| compound | symmetry | method | remark | result |
|---|---|---|---|---|
| Li6Hf2O7 | C2/c | r²SCAN | - | binding energy per atom relative to free atoms (SOC included) 5.58 eV/atom |
| ThAuSi | P-6m2 | r²SCAN | metallic, and in good metals electrons carry most of the heat | B/G ratio 1.96; longitudinal acoustic velocity 4.37 km/s; transverse sound velocity 2.41 km/s; mean sound velocity vm 2.68 km/s; TD 284 K; κ_min 0.65 W/mK |
| VFe6Co | P4/mmm | r²SCAN | - | DOS at the Fermi level 0.36 per eV per atom |
| KSrYWO6 | F-43m | r2SCAN shifted to the HSE06 gap | - | refractive index in the long-wavelength limit 2.02; ion-clamped dielectric constant 4.10; 589 nm refractive index 2.08; Abbe's number 24; threshold energy for direct absorption of 1 per micrometer 4.55 eV; calculated excess of the optical onset over the energy gap 0.58 eV |